Calculated properties

We ran DFT-r2SCAN on Pt2Cu3Au in P4/mmm and found that its volume-normalized absorption cross section of a small nanosphere in water (400–700 nm) is 18 μm²/μm³ and its volume-normalized absorption cross section of a small nanosphere in water (700–1350 nm) is 4.1 μm²/μm³.
We ran DFT-r2SCAN on BaSrPd4Sn2 in P-6m2 and found that its CIELAB lightness L* is 74, its a* value is 4, its colour coordinate b* is 9 and its CIELAB chroma C* is 10.
We ran r2SCAN+rVV10 on AgPSe3 in C2/m and found that its first-order pressure coefficient of the electronic gap is 9.6 meV/GPa, its computed band gap volume deformation potential is -0.30 eV, its computed dE_g^dir/d ln V is 0.25 eV and its bulk modulus is 30.7 GPa.
When CsCd4Sb3 in P4/mmm is calculated with r2SCAN+rVV10, the imaginary part of the dielectric constant due to interband transitions at 0.5 eV is 0.50, the imaginary part of the dielectric constant due to interband transitions at 0.75 eV is 0.35, the imaginary part of the dielectric constant due to interband transitions at 1 eV is 1.1, the imaginary part of the dielectric constant due to interband transitions at 1.25 eV is 2.5, the imaginary part of the dielectric constant due to interband transitions at 1.5 eV is 3.3 and the imaginary part of the dielectric constant due to interband transitions at 2 eV is 15.
When PdPtBi in C2/m is calculated with DFT-r2SCAN, the real part of the dielectric function at 633 nm is -8.5 and the imaginary dielectric function ε2(633 nm) is 20.
When Au2SbP2 in C2/m is calculated with DFT-r2SCAN, the CIELAB lightness L* is 76, the a* value is 3, the colour coordinate b* is 2 and the CIELAB chroma C* is 3.
We ran DFT-r2SCAN on LaNi2RhGa4 in R-3m and found that its closest Ni–Ga contact distance is 2.45 Å, its closest Rh–Ga contact distance is 2.56 Å and its closest La–Ga contact distance is 3.11 Å.
We ran DFT-r2SCAN on Ba3InGaSi2 in Imm2 and found that its indium electric field gradient (Vzz) is 5.60 ×10²¹ V/m², its In-site field-gradient asymmetry parameter is 0.67, its magnitude of CQ(In) is 105 MHz, its highest In NQR frequency is 16.8 MHz, its gallium electric field gradient (Vzz) is 1.41 ×10²¹ V/m² and its Ga-site field-gradient asymmetry parameter is 0.38.